Computed values

transition-state theory on optB88-vdW//r2SCAN+rVV10 gives the reaction O-H* + HfCl4 → O-HfCl3* + HCl at a full inhibitor layer of 1,3-dimethylimidazol-2-ylidene (bound by IMe + H* → C5H9N2*; 0.7 per nm²) on amorphous SiO₂ surface with an OH density of 4.1 nm⁻² (1.45 nm² cell, gas at 10 Pa) (remark: not checked against measurements; one patch of a glass that a learned potential made; the slab has a lower form; with estimated vibrations) a Arrhenius activation energy of the reaction from the adsorbed state (250 °C) of 0.78 eV, a log10 of the rate constant of the reaction from the adsorbed state in s⁻¹ (250 °C) of 5.6, a log10 of the reverse rate constant in s⁻¹ (250 °C) of 9.0, a Arrhenius activation energy of desorption of the gaseous product (250 °C) of 0.35 eV, a log10 of the rate constant of desorption of the gaseous product in s⁻¹ (250 °C) of 12.2 and a log10 of the reaction probability per collision (250 °C) of 0.0.
transition-state theory on ωB97M-V//r2SCAN+rVV10 predicts that the reaction O-H* + MoO2Cl2 → O-MoO2Cl* + HCl at a full inhibitor layer of isopropanol (bound by iPrOH + OH* → C3H7O* + H2O; 3.6 per nm²) on amorphous Al₂O₃ surface with an OH density of 7.2 nm⁻² (1.11 nm² cell, gas at 10 Pa) (remark: not checked against measurements; one patch of a glass that a learned potential made; the slab has a lower form; with estimated vibrations) has a Arrhenius activation energy of the reaction from the adsorbed state (400 °C) of 0.70 eV, a log10 of the rate constant of the reaction from the adsorbed state in s⁻¹ (400 °C) of 8.0, a log10 of the reverse rate constant in s⁻¹ (400 °C) of 11.3 and a log10 of the reaction probability per collision (400 °C) of -5.6.
transition-state theory on r2SCAN+rVV10 predicts that the reaction Ru(tmm)(CO)3 → C7H5O3Ru* + H* (by C-H scission; Ru(tmm)(CO)3 = tricarbonyl(trimethylenemethane)ruthenium) at a full inhibitor layer of aniline (bound by aniline → C6H6N* + ½ H2; 2.0 per nm²) on clean W(110) surface (1.48 nm² cell, gas at 10 Pa) (remark: not checked against measurements; with estimated vibrations) has a Arrhenius activation energy of the reaction from the adsorbed state (250 °C) of 3.62 eV, a log10 of the prefactor of the reaction from the adsorbed state in s⁻¹ (250 °C) of 13.1, a log10 of the rate constant of the reaction from the adsorbed state in s⁻¹ (250 °C) of -21.8 and a log10 of the reaction probability per collision (250 °C) of 0.0.
transition-state theory on optB88-vdW//r2SCAN+rVV10 predicts that the reaction N-H* + Ru(EtCp)(dmpd) → N-Ru(EtCp)* + Hdmpd (Ru(EtCp)(dmpd) = (2,4-dimethylpentadienyl)(ethylcyclopentadienyl)ruthenium) at a full inhibitor layer of acetic acid (bound by AcOH + NH2* → C2H3O2* + NH3; 4.3 per nm²), less one molecule per cell, on amorphous Si₃N₄ with surface densities of 4.3 NH₂ and 4.3 NH per nm² (1.16 nm² cell, gas at 10 Pa) (remark: not checked against measurements; from a constrained structure, not a true saddle; its edge-sharing tetrahedra may be unusually reactive; one patch of a glass that a learned potential made; the slab has a lower form; with estimated vibrations) has a Arrhenius activation energy of the reaction from the adsorbed state (250 °C) of 3.09 eV, a log10 of the rate constant of the reaction from the adsorbed state in s⁻¹ (250 °C) of -15.5, a log10 of the reverse rate constant in s⁻¹ (250 °C) of 3.9 and a log10 of the reaction probability per collision (250 °C) of -23.4.
transition-state theory on optB88-vdW//r2SCAN+rVV10 gives the reaction MoCl5 → MoCl4* + Cl* on Ru(0001) slab carrying a complete H adlayer in the fcc hollows (1.01 nm² cell, gas at 10 Pa) (remark: r2SCAN+rVV10 missed its lab check on sticking probabilities; another reaction may be faster; crowded by its periodic images; the adsorbed molecule is an ion) a Arrhenius activation energy of the reaction from the adsorbed state (250 °C) of 0.42 eV, a log10 of the rate constant of the reaction from the adsorbed state in s⁻¹ (250 °C) of 7.6 and a log10 of the forward rate per site in s⁻¹, ignoring the reverse reaction (250 °C) of 1.5.
transition-state theory on r2SCAN+rVV10 predicts that the reaction Hf(NMe2)4 → HfC8H24N4(H)* (in which the surface's O-H bond parts, with what it took from the surface in brackets; Hf(NMe2)4 = tetrakis(dimethylamido)hafnium) at a full inhibitor layer of benzenethiol (bound by PhSH + OH* → C6H5S* + H2O; 4.2 per nm²) on amorphous HfO₂ surface with an OH density of 6.7 nm⁻² (1.19 nm² cell, gas at 10 Pa) (remark: not checked against measurements; an unconfirmed saddle; one patch of a glass that a learned potential made; other bonds change too; with estimated vibrations) has a Arrhenius activation energy of the reaction from the adsorbed state (250 °C) of 2.33 eV, a log10 of the prefactor of the reaction from the adsorbed state in s⁻¹ (250 °C) of 9.9, a log10 of the rate constant of the reaction from the adsorbed state in s⁻¹ (250 °C) of -12.5 and a log10 of the forward rate per site in s⁻¹, ignoring the reverse reaction (250 °C) of -21.4.